DFT results

FeCo2Zn in Fm-3m | r2SCAN-L | magnetization M: 1.23 μB/atom
B1 C1 Ru1 in Pmm2, superlattice period 1 + 1 | DFT-r2SCAN | theoretical density: 7.737 g/cm³ | average nearest-neighbour interatomic distance: 1.772 angstrom | lattice constant a: 2.737 angstrom | b-axis length: 4.645 angstrom | c-axis length: 4.183 angstrom | mean B–neighbor distance (3 nearest neighbors): 1.657 angstrom
Cu3 Ga2 Hf2 Ni1 in P3m1 | DFT-r2SCAN | atomic volume: 14.6 Å³ per atom
ThSi2-type YSi2 in I41/amd | DFT-PBEsol | DOS within ~0.4 eV of E$_F$: 0.424 states/eV per atom
Al1 Cu1 Ni1 Zr1 in P$\bar{3}$m1 | PET-OMat-S (machine-learned potential) | G$_{Hill}$: 61.90 GPa | E$_{VRH}$: 160.7 GPa | elastic stiffness constant C$_{11}$: 220.8 GPa | elastic stiffness constant C$_{12}$: 93.68 GPa | elastic stiffness constant C$_{13}$: 85.69 GPa | elastic stiffness constant C$_{33}$: 222.1 GPa
NaScS2 in P3m1 | AM05 | electron band mass: 0.82 m_0
Cu1 Ir1 Ti2 Zr2 in Pmm2, superlattice period 2 + 2 | MACE-MPA-0 (machine-learned potential) | G$_{Hill}$: 34.80 GPa | E$_{VRH}$: 95.75 GPa | Poisson's ratio (Hill): 0.376 | longitudinal acoustic velocity (polycrystalline average): 4.557 km s⁻¹ | transverse sound velocity v$_t$ of the polycrystalline aggregate: 2.034 km s⁻¹ | θ$_D$ from the mean sound velocity: 262.9 K
Mn1 Ni1 Zr8 in C2/m, superlattice period 1 + 1 | DFT-r2SCAN | ΔH$_f$: -0.02 eV per atom